Computed values

rev-vdW-DF2 run on yttrium scandium gallium nitride YScGa₄N₆ (Cm), (001) plane strained biaxially by +1.2% finished: electron band mass = 0.41 mₑ